Calculated properties

HSE06-D3(BJ)//r2SCAN+rVV10 predicts that the reaction Ge2H5* + H* → GeH2* + GeH4(g) (elimination from an adsorbed fragment; the group's GeH3 leaves with the other site's H, and its Ge atom bonds to that site) at two bonded surface atoms (Ge-Ge2H5 and Ge-H) on (110)-oriented Si with an otherwise H-saturated surface (A_cell = 1.25 nm²) (remark: not checked against measurements; the saddle may be that of another motion) has a largest minimum-to-saddle energy rise of 2.27 eV and a reverse energy barrier, maximum climb from a local minimum to a saddle point of 0.63 eV.
rev-vdW-DF2 gives the reaction step from Al(CH₃)₃* and MoCl₅* to Al(CH₃)₃Cl* and MoCl₄* on the Mo(111) facet (remark: this method missed its lab check; only an estimate, as no saddle converged; further bonds break past the saddle; the top lies below the separated reactants or products) an Ea relative to separately adsorbed reactants of 0.13 eV.
LAK on r2SCAN geometries predicts that a Zn atom (neighbours O at 1.92, 1.95, 1.97 and 2.13 Å; nearest metal Zn at 2.69 Å; 2.83 Å from the defect) at interstitial H (charge +1; as a hydroxyl; nearest metals In at 2.7 Å, In at 2.8 Å, Zn at 2.8 Å, In at 2.9 Å and In at 3.1 Å) in non-crystalline In-Zn oxide of metal composition In:Zn = 2:1 (remark: such values missed their lab check; a learned potential made the glass) has a ⁶⁷Zn quadrupolar coupling constant C_Q of 35.9 MHz and a quadrupolar asymmetry of 0.47.
RPBE gives Hf at the Σ5 (001) twist boundary in face-centred cubic Rh (1 solute atom per 0.72 nm²) (remark: only its sign in r2SCAN was checked against measurements) a Δ(2γ_int) per solute atom in the Rice-Wang model, solute at its most stable site on either fracture surface (negative = embrittling) of 0.11 eV.
DD-r2SCAN gives the Ag_In defect in c-indium sesquioxide (at the In site with 6 O neighbors (average distance 2.19 Å), spin moment 1 μB in the +1 charge state and 0 μB in the 0 charge state, with the +1 charge state in a metastable structure) (remark: such barriers missed their lab check, and real ones can be far lower) a classical barrier for electron capture at charge state +1 (configuration-coordinate diagram) of 0.61 eV and a Marcus barrier for electron capture in charge state +1 of 0.91 eV.
a mean-field microkinetic model on RPBE//rev-vdW-DF2 (worse than guessing on published processes) predicts that thermal atomic layer deposition of Ti₅Si₃ from Ti(CH₃)Cl₃, followed by SiHCl₃ and then H₂, on the mixed Si/Ti-terminated Ti₅Si₃(0001) surface (doses: 10 Pa for 2 s then 100 Pa for 10 s then 100 Pa for 10 s, with 5 s purges) (remark: this model missed its lab check; growth from the precursor alone may be false; the model has no sink for the precursor's carbon, so any that stays limits growth; some by-products' volatility is assumed; saturation is unsure, as dense layers rebuild the surface; no growth of Ti5Si3; that may be false, as this functional puts deposition too far uphill) has a net Si growth per cycle at 100 °C of 0.00 atoms/nm², a net Ti growth per cycle at 100 °C of 0.00 atoms/nm², a net Si growth per cycle at 200 °C of -0.044 atoms/nm² and a net Ti growth per cycle at 200 °C of -0.074 atoms/nm².
harmonic transition-state theory on rev-vdW-DF2 gives the reaction SiH4* → SiH3* + H* on Si-terminated MnP-type RhSi(011) (axes b < a < c) precovered with 4.4 PF3 per nm² (1.58 nm² cell) (remark: this method missed its lab check on clean surfaces' barriers; an adsorbed state may be short-lived; it may split as it lands; no saddle was found on the path) a base-10 logarithm of the forward reaction rate constant in s⁻¹ at 200 °C of 11.3, a base-10 logarithm of the forward reaction rate constant in s⁻¹ at 300 °C of 11.4 and a base-10 logarithm of the forward reaction rate constant in s⁻¹ at 400 °C of 11.4.
transition-state theory with Eckart tunneling on CCSD(T)//ωB97X-D3(BJ) gives the homogeneous gas reaction in which TaH₃(CH₃O)₂ and AlH₃ swap ligands to yield TaH₄(CH₃O) and AlH₂(CH₃O) (remark: not checked against measurements; in ωB97M-V at 300 °C it's limited by the products' separation, so only an upper bound; overstated, as the saddle lies below the reactants; the pair may be trapped as a complex; its basis overbinds saddles with such heavy atoms, so the barrier is probably too low) a log10 of the high-pressure-limit rate constant (cm³ molecule⁻¹ s⁻¹) at 100 °C of -19.3, a log10 of the high-pressure-limit rate constant (cm³ molecule⁻¹ s⁻¹) at 200 °C of -16.8, a log10 of the high-pressure-limit rate constant (cm³ molecule⁻¹ s⁻¹) at 300 °C of -15.1 and a log10 of the high-pressure-limit rate constant (cm³ molecule⁻¹ s⁻¹) at 400 °C of -13.9.
HISS + one-dimensional multiphonon theory with HSE06 coupling predicts that Cl on C's site next to vanadium (V, which isn't a vacancy) on Si's site in 4H-SiC (space group P63mc) (on the hexagonal site of C and the hexagonal site of Si, net spin 2 μB at charge 0 and 3 μB at charge -1, in a metastable form at charge 0) (remark: the spin is unsure; depends on the cell's size; from an extrapolated curve; such values missed their lab check badly, and real capture can be far faster) has a direct non-radiative multiphonon capture cross-section for electrons at 300 K, defect initially in charge state 0 of 3e-14 cm².
PW6B95-D3(BJ)//ωB97X-D3(BJ) gives the homogeneous gas-phase protolytic reaction between Rh(CH₂CHCH₂)(CO)₂ and PH₃ producing Rh(PH₂)(CO)₂ and CH₃CHCH₂ (remark: the same calculation in ωB97M-V missed its lab check on transition metals' reaction enthalpies) a molar reaction enthalpy ΔrH at T = 298 K of 65.7 kJ mol⁻¹.
r²SCAN gives Ge on Si's site next to Si on N's site in β-Si3N4 (space group P63/m) (charge +2, Cs symmetry, atom: the defect's Si, with 4 N and 1 Si as neighbours) a single-atom spring constant k_max along the stiffest direction with all other atoms clamped of 51.1 eV/Å², an on-site IFC (intermediate axis, other atoms fixed) of 35.7 eV/Å² and an on-site force constant along the softest direction (all other atoms fixed) of 22.6 eV/Å².
r²SCAN predicts that the Pt_C defect in cubic hafnium monocarbide (space group #225) (chemical-potential range limited by precipitation of the pure elements or by vacancies forming spontaneously, without other compounds as competing phases) (remark: not checked against measurements) has a dissolution energy of Pt from bulk Pt (Hf-rich) of 2.46 eV and a dissolution energy of Pt from bulk Pt (C-rich) of 3.91 eV.
HSE06 on r2SCAN geometries gives an O atom (bonded to 2 In, 1 Ga and 1 Zn; to 2 In and 1 Zn without the defect; 3.88 Å from the defect) at an O vacancy holding two H (charge +2; as one H on metal and a hydroxyl; the missing O was bonded to 1 In, 1 Ga and 1 Zn; nearest metals Zn at 1.9 Å, Ga at 2.1 Å, In at 2.9 Å, Ga at 3.3 Å and Ga at 3.3 Å) in amorphous 1:2:1 indium-gallium-zinc oxide (remark: such values missed their lab check; a learned potential made the glass) a ¹⁷O quadrupolar coupling constant C_Q of -2.12 MHz.
PBEsol on HSE06 geometries predicts that the (Sn_C + Be_C) complex in cubic carbon (space group #227) (charge -1, spin 1/2, about C3v symmetry, nucleus: C with 4 C at 1.52 to 1.57 Å and 1 Be at 2.06 Å, 2.06 Å from the atom with the most spin, mean of 3 alike) has an isotropic ¹³C hyperfine coupling constant of 21.6 MHz, a dipolar ¹³C hyperfine coupling constant T (A∥ = a_iso + 2T) of 1.74 MHz and a net spin within the atom's Voronoi cell of 0.023 electrons.
r2SCAN+rVV10 predicts that a single Ti adatom at a B step (with a triangular microfacet) of Al(111) (remark: this method missed its lab check on metal adatoms; the adatom is metastable, as it's lower once it enters or rearranges the surface; functionals disagree on its spin) has an E_ads at the step foot (vs. free atom, negative = bound) of -3.935 eV.
HSE gives one Si atom replacing C in the vicinity of the Al₂O₃/4H-SiC(0001) interface (Al₂O₃/4H-SiC(0001̄) (C-face), interface 2, depth 0.5 Å in the 4H-SiC, coordinated by 1 O + 3 Si) (remark: one site in one model; this method missed its lab check) an A_iso(29Si) of the atom with the highest spin population, q = +1 of 8.9 MHz.
rev-vdW-DF2 with HSE06 band edges predicts that the Pt_Ge defect in cristobalite-like germanium(IV) selenide (space group #122) (μi = μi(pure element) for every species) (remark: a lower state may be missing; not checked against measurements) has a formation energy ΔEf with the Fermi level at the center of the bandgap of 1.59 eV and a most stable charge state with the Fermi level at midgap of 0.00 e.
RPBE on r2SCAN geometries gives an extra Ge atom in amorphous Ru37Ta37N26 (relaxed from the largest voids, mean over sites) (remark: not checked against measurements; a learned potential made the glass) a solution energy referenced to bulk Ge of 1.11 eV.
binary-encounter-Bethe (BEB) theory on G0W0 levels//ωB97X-D3(BJ) gives gaseous Zr(MeCp)2Me (name: methylbis(methylcyclopentadienyl)zirconium) (remark: not checked against measurements) a Maxwell-averaged electron ionisation rate coefficient ⟨σv⟩ at Te = 2 eV of 3e-15 m³/s, a Maxwell-averaged electron ionisation rate coefficient ⟨σv⟩ at Te = 3 eV of 1.5e-14 m³/s, a Maxwell-averaged electron ionisation rate coefficient ⟨σv⟩ at Te = 5 eV of 7.4e-14 m³/s and a Maxwell-averaged electron ionisation rate coefficient ⟨σv⟩ at Te = 10 eV of 3.2e-13 m³/s.
HSE06 on r2SCAN+rVV10 geometries predicts that a bilayer of SnSSe (S-Sn-Se from the bottom) on SnSSe (Se-Sn-S from the bottom) in AcB CbA stacking (sites lettered from the bottom, anions in capitals) (remark: not checked against measurements) has a valence-band maximum (VBM) aligned to the vacuum above the slab (at a fraction 0.08 of the Γ→M line) of -6.590 eV, a layer 1 contribution to the VBM (layers counted from the bottom) of 50 %, a layer 2 contribution to the VBM (layers counted from the bottom) of 50 %, a conduction band minimum at M relative to the top vacuum level of -5.062 eV, a fraction of the CBM state localized on layer 1 from the bottom of 50 % and a fraction of the CBM state localized on layer 2 from the bottom of 50 %.
GGA-PBEsol predicts that the band of the bend of OH bonded to Si (the higher in wavenumber of 2 such; one mode per cell) at the reacting site before the step Zn-O-H* + HfCl4 → Zn-O-HfCl3* + HCl (earlier: ZnMe2 binds at O-H and loses Me as CH4, then H2O replaces the grafted group's Me with OH, releasing CH4) on α-cristobalite SiO₂(101) slab bearing 4.9 single silanols (≡Si-OH) per square nanometer of surface (1.6 nm² per periodic cell) (remark: such values missed their lab check in r2SCAN+rVV10) has a harmonic normal-mode frequency of 1187 cm^-1.
r²SCAN gives the Er_W defect in monoclinic tungstic oxide (space group #14) (remark: this charge state isn't settled) a QTAIM charge of the Er atom with the defect in the +1 charge state of 2.28 e, a QTAIM charge of the Er atom with the defect in the 0 charge state of 2.25 e and a QTAIM charge of the Er atom with the defect in the -3 charge state of 2.26 e.
RPBE//r2SCAN+rVV10 gives the etch step CCl4(g) → CCl3 (on 1 Ru) + Cl (on 1 Ru), where the CCl3 is held only through its Cl, with no bond from its C to the surface (CCl4 breaking its C-Cl bond) on bare (110) facet of RuO₂ (1.18 nm² slab cell) (remark: not checked against measurements; a far lower form of the product probably exists; its electronic state is in doubt; r2SCAN+rVV10's magnetism here may be an artefact) an energy barrier for the back reaction of 0.07 eV.
r²SCAN predicts that an isolated 0.56 nm thick (100) slab of orthorhombic palladium monosilicide (space group #62) (8-atomic-layer slab, both surfaces Si-terminated, unrelaxed spacing of 0.97 Å to the subsurface Pd layer, T = 300 K, transport along [010]) (remark: not checked against measurements) has a Sharvin conductance per width GSh/W at a Fermi-level offset of -0.2 eV of 2.75 G₀/nm, a Sharvin conductance per width GSh/W at a Fermi-level offset of -0.1 eV of 2.60 G₀/nm, a Sharvin conductance per width GSh/W at a Fermi-level offset of +0.1 eV of 3.35 G₀/nm and a Sharvin conductance per width GSh/W at a Fermi-level offset of +0.2 eV of 4.17 G₀/nm.
TASK on r2SCAN geometries predicts that GaSb (F-43m) with 6.25% of the Sb atoms replaced by S (1.1×10²¹ cm⁻³) (neutral dopant repeated periodically, cell clamped at the dopant-free r2SCAN+rVV10 lattice, SO coupling ignored) (remark: the same calculation in HSE06 missed its lab check) has a calculated bandgap shift of the undoped host with the same number of added electrons and a uniform compensating background of -0.013 eV.
HISS predicts that interstitial O near the a-Al₂O₃/a-In₃GaZn₂O₈ interface (2.5 Å into the amorphous In3GaZn2O8 from interface 2, bonded to 1 Ga + 2 In + 1 Zn at charge +1, bonded to 3 In + 1 Zn at charge -2) (remark: one site in one model; the defect moves or rebonds away from this site; not converged with the cell's size; the same calculation in HSE06 missed its lab check) has an effective correlation energy U (negative for negative-U behavior), charge state 0 of 1.95 eV.
r²SCAN predicts that Fe migration by the vacancy mechanism in Ag (space group Fm-3m) (on Ag's site, paired with a vacancy of Ag) (remark: this method missed its lab check on differences between solutes) has an Ea for diffusion, equilibrium cv of 1.52 eV and an activation energy for diffusion with a frozen-in vacancy concentration of 0.68 eV.
r2SCAN+rVV10 gives a bilayer of WSiGeN4 (N-Ge-N-W-N-Si-N from the bottom) on MoSi2N4 with its upper layer shifted 5/12 of the cell's long diagonal from AbBcBbA AbBcBbA stacking (sites lettered from the bottom, anions in capitals, strained to a common lattice, AbBcBbA BcCaCcB is at 1/3) (remark: not checked against measurements) an energy vs. the AbBcBbA BcCaCcB stacking of 8.37 meV per unit cell, a vdW gap d_vdW (atomic plane to atomic plane) of 2.954 angstrom and an electrostatic potential of the top vacuum region relative to the bottom one of 643.0 mV.
r2SCAN+rVV10 on rev-vdW-DF2 geometries gives an ordered monolayer of the sulfonic acid C6H6O3S (R-SO3H → RSO3* + H*, R = phenyl, H* on a surface anion) on bare GaN(10-10) (remark: not checked against measurements; a small difference, which magnifies errors) a differential reaction energy per molecule from 2.43 to 3.04 molecules/nm² (negative = favorable) of -4.4 eV and a differential reaction energy per molecule from 3.04 to 4.06 molecules/nm² (negative = favorable) of -2.8 eV.
HSE06 on r2SCAN geometries predicts that a Zn atom (bonded to 4 O; 3.80 Å from the defect) at an O vacancy with one H 3.8 Å away (charge -1; as H on metal; the missing O was bonded to 1 In, 1 Ga and 2 Zn; the metals nearest to the vacant site are Zn at 1.6 Å, In at 1.6 Å, Zn at 2.1 Å, Zn at 2.4 Å and Ga at 2.9 Å) in amorphous 1:1:4 indium-gallium-zinc oxide (remark: such values missed their lab check; a learned potential made the glass; it may ionize in a larger cell; metals trap two of the electrons, and in HSE06 such forms are almost never as stable as charge +1) has a ⁶⁷Zn quadrupolar coupling constant C_Q of 19.6 MHz.
r2SCAN ΔSCF on r2SCAN+rVV10 geometries predicts that a Se atom (bonded to 2 H, and to Hf of the surface) of intact adsorbed H2Se on amorphous HfO2 with 6.7 OH per nm² (coverage 0.84 per nm²) (remark: not checked against measurements; one small patch, and a learned potential made the glass) has a shift in Se 3d5/2 core ionisation energy relative to selenium attached to 2 H in H₂Se gas of -1.46 eV, a Se 3d5/2 CLS in the initial-state approximation, relative to Se bonded to 2 H in an isolated H₂Se molecule of 0.28 eV and a final-state term of ΔBE(Se 3d5/2) vs. gas-phase H₂Se (reference Se bonded to 2 H) of -1.74 eV.
RPBE gives a lone Ir adatom on 3% biaxially compressed Ti(0001) (remark: the same calculation in r2SCAN+rVV10 missed its lab check on metal adatoms; the program warned about an electronic state; the clean slab's structure differs between functionals) an atomic adsorption energy with respect to the isolated atom (negative means binding) of -7.682 eV.